* wurtzite aluminium nitride, Al-site Ta, charge +1, spin 1/2, about Cs symmetry, nucleus: Al with 4 N at 1.86 to 1.90 Å, 3.2 Å from the atom with the most spin, mean of 2 alike: PBEsol on HSE06 geometries (remark: the sign means little, as η is near 1) quadrupole coupling constant CQ(²⁷Al) -3.57 MHz
* θ-aluminum(III) oxide, Al-site Si next to an O vacancy, charge 0, spin 1/2, on the Al site with 4 O at a mean 1.77 Å and the O site with 3 Al at a mean 1.79 Å, about C1 symmetry, nucleus: Al with 3 O at 1.81 to 1.87 Å and 1 Si at 2.45 Å, 2.99 Å from the atom with the most spin: PBEsol on HSE06 geometries quadrupole coupling constant CQ(²⁷Al) -7.16 MHz, atomic spin population (Voronoi partitioning) 0.210 electrons